First-principles data

DFT (r2SCAN) gives Zn4BeO5 [R-3m, #166] a density ρ of 5.79 g/cm³, a decomposition energy (negative if stable) of 251 meV/atom and a cohesive energy (E_coh) of 4.04 eV atom⁻¹.

DFT (r2SCAN) gives Y5Sb3O14 [P1] (no spin) an enthalpy of formation of -2.92 eV atom⁻¹.

the RPA on formation and cohesion (on r2SCAN's orbitals) gives CuAlTe2 [I-42d, #122] a formation energy in the random phase approximation of -0.52 eV atom⁻¹ and an E_coh (RPA) of 3.25 eV atom⁻¹.

r2SCAN+U predicts that Hf2TiO5 [P-1, #2] has a max. atomic moment of 1.26 Bohr magnetons, a saturation magnetization of 0.00 T and a ferromagnetic stabilization energy relative to the lowest competing magnetic order of -21 meV per magnetic atom.